formula & symmetry & functional & result \\
\hline
triclinic C10H8N2O2S & P-1 & r2SCAN+rVV10 & DOS effective mass md* of the conduction band 8.2 m_e; effective density of states for electrons at room temperature 5.9e+20 per cm³; energy separation between the two lowest conduction bands 0.00 eV; effective mass of a hole (m*h) 7.0 m_e; density of states effective mass of holes 5.9 m_e; effective valence band density of states (300 K) 3.6e+20 per cm³ \\
monoclinic Ba3Ge4P6 & P21/m & r2SCAN+rVV10 & shear modulus G 31.0 GPa; elastic modulus 77.7 GPa; Poisson coefficient 0.25; mass density 4.51 g cm⁻³; bulk modulus under hydrostatic loading 50.8 GPa; universal elastic anisotropy index 0.62 \\
trigonal KAgReCl6 & P-31c & r2SCAN+rVV10 & average Bader volume of K 21.4 Å^3; average Bader volume of Ag 20.2 Å^3; average Bader volume of Re 13.4 Å^3; average Bader volume of Cl 31.4 Å^3 \\
CrAu6Zn & P4/mmm & DFT-r2SCAN & magnitude of the Cr spin magnetic moment with spin-orbit coupling 3.86 μ_B \\